[transition-state theory on HSE06-D3(BJ)//r2SCAN+rVV10] amorphous SiO2 with 4.1 OH per nm², reaction Mo(CO)6 → Mo(CO)5* + CO at a full inhibitor layer of bis(dimethylamino)dimethylsilane (bound by SiMe2(NMe2)2 + H* → SiC4H12N* + C2H7N; 2.1 per nm²), 1.45 nm² cell, gas at 10 Pa (remark: not checked against measurements; one patch of a glass that a learned potential made; the slab has a lower form; with estimated vibrations): Arrhenius activation energy of the surface reaction starting from the adsorbed state at 250 °C = 1.62 eV, log10 of the forward rate constant from the adsorbed state (s⁻¹) at 250 °C = -3.1, log10 of the reverse rate constant in s⁻¹ at 250 °C = 9.9, lg of the reactive collision probability at the surface at 250 °C = -14.8